compound; space group; theory; surface energy γ of the lowest-energy face in its most stable termination [J/m^2]; work function Φ for the most stable facet and termination [eV]
La₆Sn₃O₂; #139; r2SCAN meta-GGA; 0.54; 2.79
KCd2Ge2; I4/mmm; r2SCAN meta-GGA; 0.31; 1.89
Sc₄C₅; #55; r2SCAN meta-GGA; 1.15; 2.90
TaWN; P4/nmm; r2SCAN meta-GGA; 1.48; 2.60